Calculations on RbKAgP in #40 with PBE0 yield a calculated band-gap energy of 2.52 eV.
With DFT (PBEsol), we obtain for SrInBi2 in P4/mmm a calculated band-gap energy of 0.00 eV.